{"formula": "amorphous form of InGaZnO4", "case": "O atom (neighbours Zn at 2.09 Å (which has 5 O), Ga at 2.11 Å (5 O), In at 2.14 Å (5 O), In at 2.18 Å (5 O)), defect-free, melt-quenched sample 2, broadened by 1 eV, energy scale aligned to the experimental peak of ZnO", "xc": "LAK with a full core hole on r2SCAN geometries", "remark": "such values missed their lab check; a learned potential made the glass", "O K-edge XAS peak position (5th of 5 peaks) [eV]": 544.1}
{"formula": "otherwise H-terminated Si(110)", "case": "reaction SiH4(g) → SiH3* + H* (dissociative adsorption) at two bonded surface atoms (bare Si and bare Si), 1.25 nm² surface cell", "xc": "RPBE//r2SCAN+rVV10", "remark": "r2SCAN+rVV10 missed its lab check on barriers", "barrier height referenced to the adsorbed state [eV]": 0.34, "transition-state energy relative to the separated reactants [eV]": 0.48, "reverse barrier [eV]": 2.16, "energetic span of the reaction path (largest rise from any state to a later one) [eV]": 0.48}
{"formula": "a free-standing (110) film of 8 cation layers cut from polar orthorhombic (Pca21) Hf0.5Zr0.5O2", "case": "polar axis c, Hf and Zr in alternate planes, with 1 HCl taken up on each face per 37 Å² cell", "xc": "LDA on r2SCAN+rVV10 geometries", "remark": "not checked against measurements", "surface energy γ (mean of both faces, relative to the crystal and free HCl at 0 K) [J m⁻²]": 0.61, "E − E_ref (ref.: bulk monoclinic P21/c with isolated HCl at 0 K) [meV per cation]": 220.1, "relative energy of the parent bulk polymorph, referenced to bulk monoclinic P21/c [meV per cation]": 43.9, "average adsorption energy E_ads per HCl molecule, referenced to the clean slab (negative if favourable) [eV]": -2.689}
{"formula": "(101)-oriented α-cristobalite SiO2 with a single-silanol surface concentration of 4.9 × 10¹⁴ cm⁻²", "case": "adsorbed product of the step O-Hf(C5H5)(NMe2)2* + HCOOH → O-Hf(C5H5)(NMe2)(O2CH)* + HNMe2 (earlier: HfCp(NMe2)3 binds at O-H and loses NMe2 as HNMe2), adsorption density 0.61 nm⁻²", "xc": "r2SCAN on r2SCAN+rVV10 geometries", "remark": "the product may have lower forms", "adsorption-induced vacuum level shift ΔE_vac (relative to the surface without adsorbate) [eV]": -0.49}
{"formula": "TaN", "sg": "P-6m2", "case": "free-standing 0.57 nm diameter [10-10] nanowire, 12 atoms per repeat, as Ta6N6, 300 K, current along the wire", "xc": "PBEsol + non-self-consistent spin-orbit coupling on rescaled r2SCAN geometries", "remark": "not checked against measurements; gapped, so only thermal carriers conduct and the value is very unsure; run without spin, though it may be magnetic", "G_ball [G₀]": 0.0795, "specific ballistic conductance Gb/A [×10¹⁵ S/m²]": 0.0245, "ballistic conductance per unit area relative to bulk": 1.29, "σ/σ_bulk (same constant τ)": 0.382}
{"formula": "gas-phase dissociation InMe2(NSi2H6)⁻ → InMe2 + NSi2H6⁻", "xc": "ωB97M-V//ωB97X-D3(BJ)", "remark": "not checked against measurements", "dissociation energy at 0 K [eV]": 1.57}
{"formula": "OH-terminated amorphous Al2O3 (7.2 OH nm⁻²)", "case": "reaction [C2H3O2]* + MoO2Cl2 → Cl* + [C2H3O2]MoO2Cl* at a full inhibitor layer of acetic acid (bound by AcOH + OH* → C2H3O2* + H2O; 5.4 per nm²), less one molecule per cell,, 1.11 nm² supercell", "xc": "r2SCAN+rVV10", "remark": "one patch of a glass that a learned potential made; the reference layer relaxed to a lower form; the slab has a lower form", "reacting Mo-O distance at the transition state [Å]": 1.93, "reacting Cl-Al distance at the transition state [Å]": 2.26, "reacting Mo-Cl distance at the transition state [Å]": 3.53, "reacting O-Al distance at the transition state [Å]": 4.32}
{"formula": "Sc-doped AlN in the planar-constrained layered hexagonal phase (50% overall cation substitution, dopants only in every other (0001) plane)", "case": "fully relaxed Al24Sc24N48 supercell", "xc": "DFT-PBEsol", "remark": "not checked against measurements", "relative energy with respect to the wurtzite phase [meV per formula unit]": 34.8}
{"formula": "bare Ru(0001)", "case": "full inhibitor layer of benzenethiol (bound by PhSH → C6H5* + S* + ½ H2), 1.57 nm² cell, 1.9 molecules per nm²", "xc": "r2SCAN+rVV10", "remark": "the first product reacted further; this form may be reached only by further steps", "average length of the C–Ru bonds anchoring the molecules to the surface [Å]": 2.27, "average total Bader charge of the largest chemisorbed fragment of a molecule [e]": -0.60, "change in surface dipole moment per simulation cell from the uninhibited surface (positive when its positive end faces outward) [e Å]": 0.86}
{"formula": "H adatom on Mo(110) precovered with 9.1 H atoms per nm²", "case": "surface cell area 1.75 nm²", "xc": "RPBE//rev-vdW-DF2", "remark": "the same calculation in rev-vdW-DF2 missed its lab check on clean surfaces", "formation energy relative to H2(g) [eV]": -0.61}
{"formula": "single Sn atom on freestanding 1H-WSe2 monolayer with an Se divacancy formed by removing the top and bottom Se atoms of one column", "xc": "r2SCAN+rVV10", "remark": "this method missed its lab check", "E_ads at the most favorable site, referenced to the isolated atom, positive for binding [eV]": 2.86, "ΔETS for atom permeation, referenced to the gas-phase atom [eV]": 0.10, "energy relative to bulk Sn at its deepest site [eV]": 0.53, "relative energy of the pass-through transition state (zero: Sn atom in its bulk) [eV]": 3.49, "most favourable site energy, adatom on the perfect sheet taken as zero [eV]": -1.87, "transition-state energy for passing through the sheet, relative to an adatom on the pristine sheet [eV]": 1.08}
{"formula": "solution-phase oxidation by HO2⁻ of the Si–Si linkage in SiH2(OH)–SiH2OH (a cluster mimicking silicon, with water as solvent)", "case": "extra explicit H2O: 3, etchant: 1 mol/L, reaction type: multistep oxidation", "xc": "DLPNO-CCSD(T)/CBS//B3LYP-D4 plus ωB97M-V/SMD solvation", "remark": "this method missed its lab check", "G_rel of the reactant complex (RC) at 25 °C, with the infinitely separated reactants set to zero [kJ/mol]": -16.1, "relative Gibbs energy of TS1 (Si-O formation, 25 °C, separated reactants taken as zero) [kJ/mol]": 9.2, "ΔG of the adduct intermediate with respect to the separate reactants at 25 °C [kJ/mol]": -7.0, "ΔG(TS2) vs. separated reactants (Si–O formation, Si–Si and O–O scission, H transfer, 25 °C) [kJ/mol]": 11.3, "free energy of the product complex with respect to the isolated reactants at 25 °C [kJ/mol]": -599.7}
{"formula": "the transition state of the gas-phase reaction Si(CH3)3(NHSi(CH3)3) + Si(OH)2(OSiH3)2 → Si(CH3)3(OSi(OH)(OSiH3)2) + Si(CH3)3(NH2)", "case": "singlet path; second reactant: a molecular model of a geminal silanol; surface modeled: silica", "xc": "ωB97X-D3(BJ)", "d(Si–N) of the breaking bond [Å]": 1.89, "Mayer bond order (MBO) of the Si–N bond being broken": 0.78, "d(H–O) of the breaking bond [Å]": 1.71, "Mayer bond order (MBO) of the H–O bond being broken": 0.10, "Si-O distance (forming bond) [Å]": 2.29, "Mayer bond order (MBO) of the Si–O bond being formed": 0.31}
{"formula": "AlH(CH3)2Cl(ads) on Al3Ti(110) with Al termination", "xc": "rev-vdW-DF2", "remark": "this method missed its lab check", "energy of formation from Al(s), CH4(g), HCl(g) and H2(g) [eV]": -1.24}
{"formula": "gas-phase reaction ScCp2(CF3) → ScCp2 + CF3", "xc": "a collision-limit estimate on PBE0-D3(BJ)", "remark": "not checked against measurements", "upper bound on log10(k∞/s⁻¹) at 200 °C": -13.5, "upper bound on log10(k∞/s⁻¹) at 300 °C": -7.8, "upper bound on log10(k∞/s⁻¹) at 400 °C": -3.9}
{"formula": "an N vacancy near the interface of Si3N4 on Si(001)", "case": "0.2 Å into the amorphous Si3N4 from interface 2, at a site bonded to 3 Si, Fermi level at the VBM of Si, against N2 molecules", "xc": "HISS", "remark": "one site in one model; a nearby site is lower; a lower state of another sort isn't counted; not checked against measurements", "E_form(q = +1) [eV]": 2.15}
{"formula": "(Al_Ga + F) near the a-SiO2/a-InGaZnO4 interface (model 2)", "case": "distance from interface 1 into the amorphous InGaZnO4: 2.3 Å", "xc": "DFT-HSE06", "remark": "one site in one model; its depth differs with its charge; this method missed its lab check", "A_iso(17O) of the atom with the highest spin population, q = +2 [MHz]": -51.4}
{"formula": "amorphous form of In2O3", "case": "O atom (neighbours In at 2.07 Å (which has 5 O), In at 2.08 Å (6 O), In at 2.10 Å (5 O); 2.94 Å from the defect) at an O vacancy (charge +2; the missing O was bonded to 3 In; nearest metals In at 2.4 Å, In at 2.6 Å, In at 2.8 Å, In at 3.8 Å and In at 3.9 Å), convolved with a 1 eV broadening function, energies calibrated on the observed peak of ZnO", "xc": "LAK with a full core hole on r2SCAN geometries", "remark": "not checked against measurements; a learned potential made the glass", "oxygen K-edge photoabsorption cross section at peak 1 of 3 [Mb]": 0.78, "O K-edge XANES peak height (absolute cross section, 2nd of 3 peaks) [Mb]": 0.72, "O K-edge NEXAFS cross section at the 3rd of 3 maxima [Mb]": 0.60}
{"formula": "romarchite (tin monoxide)", "case": "Al_Sn defect, Δμi = 0 for all elements, relative to the elemental phases", "xc": "DFT-HSE06", "remark": "an unsure finite-size correction; not checked against measurements", "formation energy ΔEf with the Fermi level at the center of the bandgap [eV]": -2.04, "equilibrium charge state for a mid-gap Fermi level [e]": 1, "defect formation energy ΔHD,q (q = +1, EF = EV) [eV]": -2.21}
{"formula": "rutile germania", "case": "N_O defect, net charge -1 e", "xc": "DFT-r2SCAN", "⟨q_Bader⟩ over 3 Ge atoms at 1.8 Å from the defect centre [e]": 2.50, "QTAIM charge of a single O atom 2.5 Å away from the defect centre [e]": -1.30, "⟨q_Bader⟩ over 8 O atoms at 2.7 Å from the defect centre [e]": -1.29, "⟨q_Bader⟩ over 2 O atoms at 2.9 Å from the defect centre [e]": -1.30, "QTAIM charge of a single O atom 3.2 Å away from the defect centre [e]": -1.29}
{"formula": "the aqueous equilibrium [GaF3(H2O)3] ⇌ [GaF3(OH)(H2O)2]⁻ + H⁺", "xc": "DLPNO-CCSD(T)/CBS//B3LYP-D4 plus ωB97M-V/SMD solvation with no outer waters and a literature proton hydration energy", "remark": "the same calculation in ωB97M-V/SMD missed its lab check; the method's mean absolute error on like measurements is 4.4 log units", "pK_a at 25 °C": 8.1}
{"formula": "Cu atom inserted into amorphous Y2O3", "case": "charge: 0, configurational average over supercells", "xc": "DFT-r2SCAN", "remark": "not checked against measurements; a learned potential made the glass; charge or spin leaves the guest in some cells", "barrier for 10 Å migration out of its deepest site [eV]": 2.68}
{"formula": "hydroxylated monoclinic ZrO2(-111) with 4.5 bridging OH/nm²", "case": "reaction O-H* + SiCl4 → O-SiCl3* + HCl (first ligand exchange), 1.33 nm² surface cell", "xc": "HSE06-D3(BJ)//r2SCAN+rVV10", "remark": "not checked against measurements", "adsorption energy before reaction, E(adsorbed) − E(separated) [eV]": -2.35, "reaction energy from separated reactants to separated products [eV]": -1.39, "best-site reaction energy including product desorption, from separated reactants to separated products (best of the sites found) [eV]": -1.45}
{"formula": "gas-phase reaction Si(NEt2)(OMe)3 → Si(NHEt)(OMe)3 + C2H4", "xc": "ωB97M(2)//PBE0-D3(BJ)", "remark": "not checked against measurements", "ΔH‡ (298 K), one step [kJ/mol]": 287.0}